Computed values

lanthanum and tungsten co-doped HfO₂, antipolar orthorhombic phase (Pbca), at 6.25% and 3.12% of cation sites, respectively, zero stress, one Hf₂₉La₂WO₆₄ special quasirandom structure (SQS); r2SCAN (remark: not checked against measurements); shortest edge of the pseudocubic cell: 5.048 Å; middle edge of the pseudocubic cell: 5.101 Å; longest edge of the pseudocubic cell: 5.255 Å
Si(110) slab with one H adsorbed on each Si atom of the top layer, GeH4 adsorbed, cell footprint 1.25 nm², gas pressure set to 10 Pa; transition-state theory on ωB97M-V//r2SCAN+rVV10 (remark: not checked against measurements); log10 of the equilibrium fractional coverage by the intact molecule, ignoring reactions (250 °C): -8.4
CF₃⁻ formation via the gas-phase ion-pair process Ga(CF₃) + e → CF₃⁻ + Ga⁺ + e; ωB97M-V//ωB97X-D3(BJ) (remark: not checked against measurements); thermochemical threshold energy at 0 K: 6.92 eV
the reaction CuI* + B* → Cu* + BI* on Cu(111); RPBE//rev-vdW-DF2 (remark: the saddle is only one stage's, and another may be higher; a lower minimum lies just before the saddle; DFT didn't follow the whole path; the top lies below the separated reactants or products); activation barrier from the separately adsorbed reactants: -0.50 eV
Pt (111), bare, inhibitor layer of ethanol (bound by EtOH → C2H5O* + ½ H2), lateral cell area: 1.67 nm²; rev-vdW-DF2//r2SCAN+rVV10 (remark: r2SCAN+rVV10 missed its lab check on layers' densities and losses); saturation coverage (until sites run out or further molecules gain over 0.5 eV less than the first): 4.2 molecules per nm²
Σ27 (115)[1-10] symmetric tilt grain boundary in diamond-cubic C; HSE06 (remark: not checked against measurements; a lower structure may exist); grain boundary energy: 2.741 J/m²
pristine NiAl (110) facet, C atom (bonded to 2 C and N) of intact adsorbed aniline, adsorbate coverage of 1.08 per nm²; RPBE ΔSCF on r2SCAN+rVV10 geometries (remark: not checked against measurements); core-level C 1s binding-energy shift (relative to C bonded to N and 2 C in gaseous aniline, after adding the adsorbate-free surface's work function): -0.81 eV
gas-phase reaction Ru(EtCp)2 + NH3 → Ru(EtCp)(NH2) + EtCpH; CCSD(T)//PBE0-D3(BJ) (remark: not checked against measurements); reaction enthalpy at 298 K: 308.0 kJ/mol
the transition state of the gas-phase reaction MoH2Cp2 + Si(OH)4 → MoH2(OSi(OH)3)Cp + CpH, singlet path; second reactant: a molecular model of a silanol, in a model with no Si-H; surface modeled: silica; ωB97X-D3(BJ); H-C distance (forming bond): 1.35 Å; H-C Mayer bond order (forming bond): 0.54
Ir(CH₂CHCH₂)₂* -> Ir(CH₂CHCH₂)(CH₂CHCH)* + H* on IrSi(011) with Si termination, in the b < a < c setting; rev-vdW-DF2; C-H distance in the transition state (breaking bond): 1.33 Å; magnitude of the transition state's imaginary frequency (rigid slab): 223 cm-1; net Bader charge on the adsorbate in the transition state: -0.74 e; zero-point correction to the forward barrier: -0.21 eV
amorphous In-Ga-Zn oxide (In:Ga:Zn = 2:1:1), O atom (neighbours Zn at 1.92 Å (which has 4 O), Zn at 1.95 Å (4 O), In at 2.15 Å (6 O), Ga at 2.19 Å (5 O); 3.09 Å from the defect) at an O vacancy holding one H (charge +1; as H on metal; the missing O was bonded to 1 Ga and 2 Zn; nearest metals Ga at 1.9 Å, Zn at 2.0 Å, Zn at 2.8 Å, Zn at 3.0 Å and Zn at 3.3 Å); HSE06 ΔSCF on r2SCAN geometries (remark: not checked against measurements; a learned potential made the glass; without the cell's charged background, about 0.2 eV higher per unit of positive charge); core-level O 1s binding-energy shift (relative to its element's mean in the defect-free film): -0.22 eV
calcium- and tantalum-codoped wurtzite AlN, with 4.17% and 2.08% of cation sites occupied, respectively, no applied stress, one SQS realization with cell contents Al₄₅Ca₂TaN₄₈, uniformly poled (one domain); r2SCAN+rVV10 (remark: this method missed its lab check); piezoelectric constant d33: 6.5 pm/V; piezoelectric constant d31: -2.6 pm/V; piezoelectric constant d15: -2.9 pm/V; piezoelectric constant d33,f of a clamped film (along c): 4.73 pm/V
gas-phase dissociative ionization e⁻ + Ti(NH2)(NMe2) → Ti(NMe2) + NH2⁺ + 2 e⁻; ωB97M-V//ωB97X-D3(BJ) (remark: not checked against measurements; a structure keeps a stray imaginary mode; a ground state's spin is unsure); thermochemical threshold energy at 0 K: 15.16 eV
gas-phase reaction NH3 + Si(OH)3(Si(OH)3) → SiH(OH)3 + Si(OH)3(NH2), second reactant: a molecular model of an oxygen vacancy, which is an Si-Si bond; surface modeled: silica; ωB97M-V//ωB97X-D3(BJ) (remark: another of the model's groups binds in the highest saddle, which may lie too low); Eckart tunneling factor at the highest transition state (100 °C): 1; Eckart tunneling factor at the highest transition state (200 °C): 1; Eckart tunneling factor at the highest transition state (300 °C): 1; Eckart tunneling factor at the highest transition state (400 °C): 1
amorphous InGaZnO₄, O atom (neighbours Ga at 1.85 Å (which has 4 O), Ga at 1.90 Å (3 O), Zn at 2.27 Å (5 O), In at 2.36 Å (5 O); 2.69 Å from the defect) at an O vacancy (charge +1; the missing O was bonded to 2 In and 1 Ga; nearest metals Ga at 1.9 Å, In at 2.1 Å, In at 3.0 Å, Ga at 3.7 Å and Ga at 3.7 Å); HSE06 on r2SCAN geometries (remark: not checked against measurements; a learned potential made the glass; it may ionize in a larger cell; this form is never the stable one in HSE06); isotropic ¹⁷O hyperfine coupling: -140 MHz; principal ¹⁷O hyperfine value (smallest in size): -126 MHz; principal ¹⁷O hyperfine value (middle in size): -126 MHz; principal ¹⁷O hyperfine value (largest in size): -168 MHz
gaseous Ge(SH)4, name: tetrakis(sulfanyl)germane; ωB97M-V//ωB97X-D3(BJ); S 3p share of the orbital emptied by vertical ionization: 100 %; root-mean-square radius of the orbital emptied by vertical ionization: 2.5 Å
Al (space group Fm-3m), silver replacing aluminum at the intrinsic stacking fault on the (111) plane; r2SCAN (VASP) (remark: not checked against measurements); segregation energy (on the site nearest the fault plane, negative if bound): 0.012 eV; segregation energy (on the lowest site near the fault, negative if bound): -0.014 eV
clean CoO(100) slab, reaction Co(acac)2* + 2 H* (on O) → Co vacancy holding 2 H + Co(acac)2(g) at a top Co atom (originally bonded to 5 O), lateral cell area of 1.42 nm²; RPBE//r2SCAN+rVV10 (remark: not checked against measurements; a structure isn't fully relaxed; another spin state is close in energy); desorption energy of the etch product: -0.99 eV
a-In–Ga–Zn–O with cation ratio In:Ga:Zn = 3:1:2, In atom (neighbours O at 2.08, 2.09, 2.12, 2.14, 2.26 and 2.27 Å; nearest metal In at 3.13 Å; 2.58 Å from the defect) at interstitial H (charge +1; as a hydroxyl; nearest metals In at 2.4 Å, In at 2.6 Å, In at 2.8 Å, In at 2.9 Å and In at 3.4 Å); HSE06 on r2SCAN geometries (remark: such values missed their lab check, which had only other elements; a learned potential made the glass); quadrupole coupling C_Q of ¹¹⁵In: 148 MHz; field-gradient asymmetry η: 0.46
bixbyite In₂O₃, cobalt dopant on an indium site (Co_In), In site with S₆ symmetry, neutral charge state; PBEsol (partly with r2SCAN force constants) + T-matrix and Boltzmann transport (remark: the same calculation in r2SCAN missed its lab check); lattice thermal conductivity at 300 K (1e17 defects/cm³): 12.8 W/(m K); lattice thermal conductivity at 300 K (1e18 defects/cm³): 12.8 W/(m K); lattice thermal conductivity at 300 K (1e19 defects/cm³): 12.7 W/(m K); lattice thermal conductivity at 300 K (1e20 defects/cm³): 12.1 W/(m K); lattice thermal conductivity at 300 K (1e21 defects/cm³): 9.18 W/(m K)
hydroxyl-covered anatase TiO₂(001) with a terminal OH density of 4.7 × 10¹⁴ cm⁻², C atom (bonded to H, O and 2 C) of intact adsorbed iPrOH, adsorbate coverage of 0.78 per nm²; r2SCAN ΔSCF on r2SCAN+rVV10 geometries (remark: the real surface's full reconstruction is left out); core-level C 1s binding energy (from the vacuum level of the adsorbate-free surface, calibrated to one measured line): 292.11 eV
monoclinic ZrO2 (space group P21/c), N on O's site next to interstitial H, charge -1, spin 1/2, on the O site with 3 Zr at a mean 2.09 Å, about C1 symmetry, nucleus: Zr with 6 O at 2.13 to 2.28 Å, 1 N at 2.17 Å and 1 H at 2.41 Å, with the most spin; DD-PBE0 on HSE06 geometries (remark: hardly checked against measurements for such a metal; this charge is never the stable one; the orbital term is left out, and may be large; the isotropic part lacks core polarization); axial ⁹¹Zr hyperfine coupling b (A∥ = a + 2b): -8.78 MHz
the reaction Co(CH2CHCH2)* → Co(CH2CHCH)* + H* on Al/Co-terminated CoAl(110); harmonic transition-state theory on rev-vdW-DF2 (remark: this method missed its lab check on barriers; the program warned about an electronic state); log10 of the forward rate constant in s⁻¹ (200 °C): 9.5; log10 of the forward rate constant in s⁻¹ (300 °C): 10.0; log10 of the forward rate constant in s⁻¹ (400 °C): 10.4
a-In–Ga–Zn–O with cation ratio In:Ga:Zn = 4:2:3, Zn atom (bonded to 4 O; 3.79 Å from the defect) at an O vacancy holding one H (charge +1; as H on metal; the missing O was bonded to 2 In and 2 Zn; nearest metals Zn at 1.8 Å, Zn at 1.9 Å, In at 2.0 Å, In at 2.6 Å and In at 3.7 Å); r2SCAN (remark: not checked against measurements; a learned potential made the glass; without the cell's charged background, about 0.2 eV higher per unit of positive charge; with the core hole its sign may differ); initial-state Zn 1s binding-energy shift (relative to its element's mean in the defect-free film): -0.20 eV; initial-state Zn 1s binding-energy shift (relative to the same atom without the defect): 0.20 eV
monoclinic HfO2(010) between TiN(001) electrodes with 3.7 more O per nm², Hf atom (bonded to 5 O at 1.99 to 2.19 Å and 1 F at 2.02 Å; bonded to the added F; 3.6 Å into the monoclinic HfO2(010) from the electrode's outer plane) at interstitial F (2.6 Å into the monoclinic HfO2(010) from the electrode's outer plane) in a stack; r2SCAN ΔSCF (remark: atoms' shifts narrowly missed their lab check; one small model of the interface; includes a wider rearrangement of the stack; the frozen core made Hf's shifts 21% too large in test molecules); core-level Hf 4f binding-energy shift (relative to the same atom without the defect): -0.13 eV
initially bare (110)-oriented InP after a surface uptake of 8.2 × 10¹⁴ HF/cm², reaction HF(g) → HF(surface, split or whole), lateral cell area of 1.47 nm²; HSE06//r2SCAN+rVV10 (remark: r2SCAN+rVV10 missed its lab check on metals; a rebuilt layer, which a real surface needn't reach); mean reaction energy (from zero up to this coverage): -0.70 eV; mean reaction energy (from 6.1 per nm² up to this coverage): -0.39 eV
single gas-phase pair of neutral Ba and Lu atoms, lowest-energy electronic solution found, vs. two non-interacting atoms; scalar-relativistic r2SCAN (remark: not checked against measurements); interaction energy (1.5 Å apart): 40.93 eV; interaction energy (1.6 Å apart): 28.11 eV; interaction energy (1.8 Å apart): 13.15 eV; interaction energy (2 Å apart): 6.006 eV; interaction energy (2.2 Å apart): 2.517 eV; interaction energy (2.4 Å apart): 0.654 eV
amorphous Al2O3 with 7.2 OH per nm², reaction [C2H3O2]* + AlMe2(OiPr) → Me* + [C2H3O2]AlMe(OiPr)* (AlMe2(OiPr) = isopropoxodimethylaluminium) at a full inhibitor layer of acetic acid (bound by AcOH + OH* → C2H3O2* + H2O; 5.4 per nm²), less one molecule per cell,, 1.11 nm² cell, gas at 10 Pa; transition-state theory on r2SCAN+rVV10 (remark: not checked against measurements; an unconfirmed saddle; one patch of a glass that a learned potential made; the product can fall back, so it assumes a further step that takes 1 s; the reference layer relaxed to a lower form; the slab has a lower form; with estimated vibrations); log10 of the net rate per site in s⁻¹, ignoring competing reactions (150 °C): -16.0; log10 of the net rate per site in s⁻¹, ignoring competing reactions (250 °C): -14.2; log10 of the net rate per site in s⁻¹, ignoring competing reactions (350 °C): -14.7
Ni(111) with an adatom, reaction Ni(PF3)2* → Ni(PF3)2(g) at the added Ni atom (originally bonded to 3 Ni), lateral cell area of 1.30 nm²; r2SCAN+rVV10 (remark: not checked against measurements; a state may be metastable); desorption energy of the etch product: 3.31 eV
LaF₃ bulk phase (space group P-3c1), etch reaction LaF3(s) + DME(g) → LaF3(DME)(g) (DME = 1,2-dimethoxyethane); RPBE//r2SCAN+rVV10 (remark: only r2SCAN+rVV10 has a lab check's verdict); overall reaction energy per atom removed: 1.51 eV
otherwise clean Si(001)-2×1, with its top three layers of Ge, reaction H* + H* → H2(g) (recombinative desorption) at neighbouring atoms of two dimers in one row (Ge-H and Ge-H), 2.36 nm² slab cell; transition-state theory on HSE06-D3(BJ)//r2SCAN+rVV10 (remark: r2SCAN+rVV10 missed its lab check on barriers; a state with two lone dangling bonds may have a lower, spin-polarized form; its electronic state is in doubt); log10 of the rate constant of crossing the barrier in s⁻¹ (400 °C): -1.0; log10 of the rate constant of crossing the barrier in s⁻¹ (600 °C): 2.5; log10 of the rate constant of crossing the barrier in s⁻¹ (800 °C): 4.7; log10 of the rate constant of crossing the barrier in s⁻¹ (1000 °C): 6.2
Mo (space group Im-3m), O atoms dispersed at random in the lattice interstices, N_defects/N_sites = 3.0/100; PBEsol; density: 10.4 g/cm³; volume change from the perfect crystal with as many sites (uncertain by 0.5 points or more): 1.6 %